Computed values

Calculations on Sb$_2$AsSe$_2$ (C2/m) with vdW-DF2 (remark: doubtful: it includes the strain energy of another functional's geometry) yield a formation energy of -0.06 eV/atom.

With DFT-HSE06, we obtain for Se replacing S (site 5 of 6) in NaP$_2$SbS$_6$ (P2$_1$) (sublattice concentration 1/24) (remark: doubtful: the cell isn't fully relaxed) a computed largest gap near E$_F$ of 3.088 eV and a computed energy of the lowest unoccupied state relative to the highest occupied state of 3.088 eV.

Calculations on Ca replacing Sc in Sc$_2$C (discandium carbide) (P-3m1) (sublattice concentration 1/18) with vdW-DF2 (remark: doubtful: it includes the strain energy of another functional's geometry) yield a ΔE$_{sub}$ of 0.88 eV.

With PET-MAD-S 1.6 (machine-learned potential), we obtain for ZrTiZnSi (F222) a volume of 16.4 Å³ per atom.